Calculated properties

1. Nb3C2 (space group R-3c, #167), neutral Nb self-interstitial (Nb_i), 40-site supercell: PBEsol density of states within about 0.4 eV of the Fermi level 0.427 states/eV per atom
2. YbAu2Si2 (space group I4/mmm, #139): HSE06 (remark: doubtful) density of states within about 0.2 eV of the Fermi level 0.222 states/eV per atom
3. ScInMnSe3 (space group Cmcm): PBEsol (remark: not the ground state) density of states within about 0.4 eV of the Fermi level 0.309 states/eV per atom, spin polarisation near the Fermi level -29.84 %, shear modulus (Hill average) 21.40 GPa, Young's modulus (Hill average) 52.12 GPa, largest spin moment on one atom 3.830 μB, Poisson's ratio (Hill average) 0.218
4. Ca3Ag3AsSb2 (space group P-62m, #189), (10-10)-oriented surface, slab thickness = 12.7 Å: PBEsol (remark: doubtful) work function 3.04 eV
5. CaTi2O4 (space group Cmcm, #63), Na atom occupying a Ti lattice site (Na_Ti), x_Na = 25%: LDA density of states within about 0.4 eV of the Fermi level 0.103 states/eV per atom
6. pilsenite (Bi4Te3), S atom occupying a Te lattice site (S_Te) (6-fold site), 1 in every 12 substituted: r2SCAN lattice constant a 4.439 Å, lattice constant c 43.63 Å, mean distance from the doped site to its 6 nearest neighbours 3.132 Å, change in volume per atom -1.366 %
7. Mn3Co8Si5 (space group Pm-3m), Re substituting for Mn, 1 in 6: r²SCAN+rVV10 density of states within about 0.4 eV of the Fermi level 0.229 states/eV per atom, spin polarisation near the Fermi level 94.64 %, net spin moment of the cell 34 μB, largest spin moment on one atom 3.382 μB
8. ordered Ta0.5Nb0.5C (space group I4_1/amd, #141), (001)-oriented surface, slab thickness = 8.9 Å: r2SCAN density of states within about 0.2 eV of the Fermi level 0.330 states/eV per atom
9. ilmenite zinc tin trioxide, Au atom occupying a Sn lattice site (Au_Sn), 1 in every 8 substituted: BEEF-vdW net spin moment of the cell 0.999 μB, largest spin moment on one atom 0.334 μB
10. CsCl-type cobalt monosilicide (space group Pm-3m, #221): PBEsol+DMFT largest lasting moment of a d shell in the paramagnet 0.263 μB, largest instantaneous moment of a d shell 1.314 μB
11. ScIrAl2 (space group Cmcm, #63): r2SCAN lattice constant a 4.109 Å, lattice constant b 9.556 Å, lattice constant c 7.019 Å, density 7.016 g/cm³, mean distance to the nearest neighbour 2.561 Å, shortest distance between two atoms 2.514 Å
12. TiPd2 (space group I4/mmm, #139), Cd atom occupying a Ti lattice site (Cd_Ti), 1 in every 9 substituted: MS-PBEl density of states within about 0.4 eV of the Fermi level 0.601 states/eV per atom